Simulation summary

## 4H-SiC, nitrogen–nitrogen defect pair (N_C–Nᵢ), 4H polytype, charge +1, spin 1/2, on the quasi-cubic site of C, about Cs symmetry, nucleus: C with 1 N at 1.38 Å and 2 Si at 1.80 Å, with the most spin
r2SCAN on HSE06 geometries results
remark: in a test radical the isotropic part was over 25% off the all-electron value
isotropic ¹³C hyperfine coupling constant: 114 MHz
b(¹³C) (where A∥ = a + 2b): 66.2 MHz